{"formula": "gaseous TiCl3(NEtMe)⁺", "case": "doublet, cation of: trichloro(ethylmethylamido)titanium", "xc": "ωB97X-D3(BJ)", "remark": "the ion is at best metastable", "distance between the central Ti atom and a coordinating Cl atom [Å]": 2.129, "Ti–N distance [Å]": 2.032, "smallest ∠(Cl–Ti–Cl) [°]": 113, "maximum bond angle θ(Cl-Ti-Cl) [°]": 114, "smallest angle subtended at titanium by its chlorine and nitrogen neighbours [°]": 103, "maximum bond angle θ(Cl-Ti-N) [°]": 107}
{"formula": "TiCl4···CH3 pre-reaction complex for gas-phase abstraction leading to TiCl3 + CH3Cl", "case": "doublet", "xc": "ωB97X-D3(BJ)", "Ti-Cl internuclear distance for the bond broken in going from reactants to products [Å]": 2.17, "MBO of the Ti–Cl bond that breaks in the reaction": 1.17, "r(C–Cl) for the bond made in the reaction [Å]": 3.20, "Mayer bond order of the C–Cl bond formed in the reaction": 0.00}
{"formula": "protolysis reaction TiCl4(g) + CH3CH(CH3)OH(g) → Ti(CH3CH(CH3)O)Cl3(g) + HCl(g)", "xc": "ωB97X-D3(BJ)", "distance between the Ti and Cl atoms of the reacting bond in the first reactant [Å]": 2.16, "Ti–Cl Mayer bond order in the first reactant (reacting bond)": 1.20, "first reactant's Hirshfeld charge on titanium [e]": 0.42, "R_H–O (reacting bond in reactant 2) [Å]": 0.96, "H–O Mayer bond order in the second reactant (reacting bond)": 0.98}
{"formula": "gaseous TiCl3(OEt)", "case": "name: trichloro(ethoxo)titanium", "xc": "ωB97X-D3(BJ)", "distance between the central Ti atom and a coordinating Cl atom [Å]": 2.187, "Ti–O distance [Å]": 1.713, "smallest ∠(Cl–Ti–Cl) [°]": 110, "maximum bond angle θ(Cl-Ti-Cl) [°]": 111, "smallest angle subtended at titanium by its chlorine and oxygen neighbours [°]": 108, "maximum bond angle θ(Cl-Ti-O) [°]": 109}
{"formula": "gaseous TiCl(NH3)", "case": "name: amminechlorotitanium", "xc": "ωB97X-D3(BJ)", "remark": "a ground state's spin is unsure", "Ti–Cl distance [Å]": 2.305, "Ti–N distance [Å]": 2.275, "Cl-Ti-N bond angle [°]": 180}
{"formula": "the reactant complex of the gas-phase abstraction Ti(CH3)Cl3 + H → Ti(CH3)Cl2 + HCl", "case": "doublet", "xc": "ωB97X-D3(BJ)", "Ti-Cl internuclear distance for the bond broken in going from reactants to products [Å]": 2.17, "MBO of the Ti–Cl bond that breaks in the reaction": 1.15, "r(H–Cl) for the bond made in the reaction [Å]": 3.44, "Mayer bond order of the H–Cl bond formed in the reaction": 0.00}
{"formula": "gaseous TiCl3(NH2)⁻", "case": "doublet, anion of: amidotrichlorotitanium", "xc": "ωB97X-D3(BJ)", "distance between the central Ti atom and a coordinating Cl atom [Å]": 2.315, "Ti–N distance [Å]": 1.914, "smallest ∠(Cl–Ti–Cl) [°]": 110, "maximum bond angle θ(Cl-Ti-Cl) [°]": 112, "Cl-Ti-N bond angle [°]": 108}
{"formula": "the gas-phase ligand exchange TiCpCl3 + Al(CH3)3 → Ti(CH3)CpCl2 + Al(CH3)2Cl", "xc": "ωB97X-D3(BJ)", "distance between the Ti and Cl atoms of the reacting bond in the first reactant [Å]": 2.21, "Ti–Cl Mayer bond order in the first reactant (reacting bond)": 1.14, "first reactant's Hirshfeld charge on titanium [e]": 0.35, "R_Al–C (reacting bond in reactant 2) [Å]": 1.96, "Al–C Mayer bond order in the second reactant (reacting bond)": 1.05, "aluminum partial charge in reactant 2 (Hirshfeld scheme) [e]": 0.59}